{"compound": "Rh(111)/Si-terminated 3C-SiC(111) coincidence interface containing Mg", "system": "one solute atom per 0.75 nm², matched at 4:3 surface cells, rotated by 30°, SiC strained by 0.7% and 0.7%", "method": "r2SCAN", "remark": "not checked against measurements; an idealized interface, with no sites tried inside the SiC; the conductor would break within itself first", "fracture-surface segregation energy of a solute in Rh, from a bulk substitutional site to the Rh fracture surface, negative if bound [eV]": -0.69}